Crystal & Symmetry & Case & Theory & Remark & Result \\
\hline
cubic Ni (nickel) & No. 225 & in shear on (111) along [-1-12], other stresses relaxed & GGA-PBEsol & past the first instability in PBEsol & bond length d of the most stretched Ni–Ni pair at a shear strain of 17.5% 2.606 angstrom; bond length d of the most stretched Ni–Ni pair at a shear strain of 21% 2.651 angstrom; bond length d of the most stretched Ni–Ni pair at a shear strain of 24.5% 2.698 angstrom; bond length d of the most stretched Ni–Ni pair at a shear strain of 28% 2.748 angstrom; bond length d of the most stretched Ni–Ni pair at a shear strain of 31.5% 2.800 angstrom \\
Zr substituting for Ni at the Σ5 (310)[001] symmetric tilt grain boundary in CsCl-type NiAl & - & one Zr atom per 0.52 nm² of boundary, pulled along its normal at 0 K with the lateral lattice held, 112-site bicrystal 5.7 Å across at its narrowest with boundaries 13 Å apart, strain counted from the clean bicrystal's length & r2SCAN meta-GGA & - & most-stretched Ni–Ni bond length at peak stress 3.19 angstrom; largest free-volume sphere radius at peak stress, measured to the nearest nucleus 2.3 angstrom; peak sideways sliding between neighbouring atoms at σ$_{max}$ 0.4 angstrom \\